{"formula": "ordered Hf0.5Ti2.5N2", "sg": "P-1", "case": "oxygen incorporated on the nitrogen sublattice (next to 1 Hf and 5 Ti), 1 in 12", "xc": "HSE06", "density of states within about 0.4 eV of the Fermi level [states/eV per atom]": 0.383}
{"formula": "Ba2Zn3In4Sn", "sg": "P-4m2", "xc": "PBEsol", "density of states within about 0.4 eV of the Fermi level [states/eV per atom]": 0.370}
{"formula": "PtAg3", "sg": "Pm-3m", "case": "iron incorporated on the silver sublattice, 4.17% Fe", "xc": "PBEsol", "density of states within about 0.4 eV of the Fermi level [states/eV per atom]": 0.373, "spin polarisation near the Fermi level [%]": -19.46, "net spin moment of the cell [μB]": 4.029, "largest spin moment on one atom [μB]": 3.333}
{"formula": "ordered InAs0.25Sb0.75", "sg": "P3m1", "case": "neutral indium-on-antimony antisite (site 1 of 3), 32-atom cell", "xc": "BEEF-vdW", "density of states within about 0.4 eV of the Fermi level [states/eV per atom]": 0.182}
{"formula": "CrPt4Cu3", "sg": "C2/m", "case": "nickel incorporated on the copper sublattice (next to 4 Cr and 8 Pt), 1 in 12", "xc": "PBEsol", "density of states within about 0.4 eV of the Fermi level [states/eV per atom]": 0.805, "net spin moment of the cell [μB]": 10.2, "largest spin moment on one atom [μB]": 2.334}
{"formula": "NbW3Se6Te2", "sg": "P3m1", "xc": "HSE12s", "density of states within about 0.4 eV of the Fermi level [states/eV per atom]": 0.208}
{"formula": "TaW3SSe7", "sg": "Pm", "xc": "r2SCAN+rVV10", "density of states within about 0.4 eV of the Fermi level [states/eV per atom]": 0.252}
{"formula": "Mg2Rh2Al", "sg": "P4/mbm", "case": "neutral Rh-on-Al antisite, 40-atom cell", "xc": "r2SCAN", "density of states within about 0.4 eV of the Fermi level [states/eV per atom]": 0.309}